Sb1 Sc1 Te3(1 0 3) surface [Pnma] by r2SCAN → E_surf 0.14 J/m²
Mo1 O7 P2 [C2] by r2SCAN+U → largest local moment 1.13 μ_B, saturation magnetic polarisation Js 0.00 T, energy gain of the FM state over the most stable alternative spin configuration -3 meV per magnetic atom